{"formula": "V_O containing one H in amorphous In_4Sn_1Zn_1O_x", "case": "mean over sites, Fermi level at the conduction band minimum, against ½O2 and ½H2", "xc": "HSE06 (relaxed in HSE06)", "remark": "a learned potential made the glass; not checked against measurements", "defect formation energy, q = +1 [eV]": 2.51}
{"formula": "fluorinated α-Al2O3(0001), θ(F) = 10.2 nm⁻²", "case": "ligand transfer F* + B(CH3)3 → CH3* + BF(CH3)2, which hands CH3 to a top Al atom (originally bonded to 2 O and 2 F), 1.37 nm² cell", "xc": "RPBE//r2SCAN+rVV10", "remark": "not checked against measurements; the starting site has a lower form", "pre-reaction adsorption energy, negative for a bound state [eV]": 0.50, "energy of reaction between the separated reactants and the separated products [eV]": 0.09, "reaction energy from the separated reactants to the adsorbed products, before desorption [eV]": 0.69, "product desorption energy [eV]": -0.59}